DFT results

1. PbSnW6 (space group No. 200), periodic 1/1 multilayer: SCAN formation energy 0.64 eV atom⁻¹
2. AgCuIrNb (space group No. 47): r²SCAN formation energy 0.08 eV atom⁻¹
3. LaRhPdSbAs (space group P4/nmm): vdW-DF-C09 (remark: doubtful: it includes the strain energy of another functional's geometry) formation energy -0.92 eV atom⁻¹
4. FrCdAs (space group P-6m2): HSE formation energy -0.42 eV atom⁻¹